Simulation summary

orthorhombic YTe₃ (No. 63) (r²SCAN meta-GGA geometry, axes labelled b, c, a from longest to shortest) was studied in r²SCAN with spin–orbit coupling + Boltzmann transport with a constant mean free path (remark: not checked against measurements; without dispersion, so weakly bound layers or chains may lie too far apart), where its transverse orbital magnetoresistance Δρ/ρ at Bλ = 100 T nm (averaged over three axes) equals 1.2 %, its transverse orbital magnetoresistance Δρ/ρ at Bλ = 1000 T nm (averaged over three axes) equals 73 %, its orbital Δρ/ρ (B ∥ I, three-axis average, Bℓ = 100 T nm) equals 0.52 % and its orbital Δρ/ρ (B ∥ I, three-axis average, Bℓ = 1000 T nm) equals 11 %.
Within LAK + Boltzmann transport with a constant mean free path, hexagonal LaPdAs (No. 194) (r²SCAN geometry) (remark: not checked against measurements; its Fermi surface is small, so slight doping could change this greatly) is found to have a transverse orbital magnetoresistance Δρ/ρ at Bλ = 100 T nm (averaged over three axes) of 2.5 %, a transverse orbital magnetoresistance Δρ/ρ at Bλ = 1000 T nm (averaged over three axes) of 150 %, an orbital Δρ/ρ (B ∥ I, three-axis average, Bℓ = 100 T nm) of 0.078 % and an orbital Δρ/ρ (B ∥ I, three-axis average, Bℓ = 1000 T nm) of 1.3 %.
orthorhombic Y₃Ge₄ (No. 63) (structure optimized with r2SCAN, axes chosen so that c > b > a) was studied in PBEsol + Boltzmann transport with a constant mean free path (remark: not checked against measurements), where its transverse orbital magnetoresistance Δρ/ρ at Bλ = 100 T nm (averaged over three axes) equals 1.9 %, its transverse orbital magnetoresistance Δρ/ρ at Bλ = 1000 T nm (averaged over three axes) equals 41 %, its orbital Δρ/ρ (B ∥ I, three-axis average, Bℓ = 100 T nm) equals 0.75 % and its orbital Δρ/ρ (B ∥ I, three-axis average, Bℓ = 1000 T nm) equals 10 %.
Within LAK + Boltzmann transport with a constant mean free path, tetragonal LaPd₂As₂ (No. 139) (r²SCAN geometry) (remark: not checked against measurements) is found to have a transverse orbital magnetoresistance Δρ/ρ at Bλ = 100 T nm (averaged over three axes) of 0.82 %, a transverse orbital magnetoresistance Δρ/ρ at Bλ = 1000 T nm (averaged over three axes) of 21 %, an orbital Δρ/ρ (B ∥ I, three-axis average, Bℓ = 100 T nm) of 0.51 % and an orbital Δρ/ρ (B ∥ I, three-axis average, Bℓ = 1000 T nm) of 12 %.
tetragonal Hf₃Si₂ (No. 127) (r²SCAN geometry) was studied in LAK + Boltzmann transport with a constant mean free path (remark: not checked against measurements), where its transverse orbital magnetoresistance Δρ/ρ at Bλ = 100 T nm (averaged over three axes) equals 0.85 %, its transverse orbital magnetoresistance Δρ/ρ at Bλ = 1000 T nm (averaged over three axes) equals 29 %, its orbital Δρ/ρ (B ∥ I, three-axis average, Bℓ = 100 T nm) equals 0.56 % and its orbital Δρ/ρ (B ∥ I, three-axis average, Bℓ = 1000 T nm) equals 10 %.
BaIn (Cmcm) (r2SCAN structure, axes c < a < b) was studied in r²SCAN with spin–orbit coupling + Boltzmann transport with a constant mean free path (remark: not checked against measurements), where its transverse orbital magnetoresistance Δρ/ρ at Bλ = 100 T nm (averaged over three axes) equals 3.3 %, its transverse orbital magnetoresistance Δρ/ρ at Bλ = 1000 T nm (averaged over three axes) equals 100 %, its orbital Δρ/ρ (B ∥ I, three-axis average, Bℓ = 100 T nm) equals 1.2 % and its orbital Δρ/ρ (B ∥ I, three-axis average, Bℓ = 1000 T nm) equals 18 %.
tetragonal Lu₂Au₂In (No. 127) (r²SCAN geometry) was studied in r²SCAN + Boltzmann transport with a constant mean free path (remark: not checked against measurements), where its transverse orbital magnetoresistance Δρ/ρ at Bλ = 100 T nm (averaged over three axes) equals 3.2 %, its transverse orbital magnetoresistance Δρ/ρ at Bλ = 1000 T nm (averaged over three axes) equals 64 %, its orbital Δρ/ρ (B ∥ I, three-axis average, Bℓ = 100 T nm) equals 2.1 % and its orbital Δρ/ρ (B ∥ I, three-axis average, Bℓ = 1000 T nm) equals 28 %.
TaNiGe (Pnma) (r2SCAN structure, axes b < a < c) was studied in LAK + Boltzmann transport with a constant mean free path (remark: not checked against measurements), where its transverse orbital magnetoresistance Δρ/ρ at Bλ = 100 T nm (averaged over three axes) equals 1.5 %, its transverse orbital magnetoresistance Δρ/ρ at Bλ = 1000 T nm (averaged over three axes) equals 36 %, its orbital Δρ/ρ (B ∥ I, three-axis average, Bℓ = 100 T nm) equals 0.87 % and its orbital Δρ/ρ (B ∥ I, three-axis average, Bℓ = 1000 T nm) equals 20 %.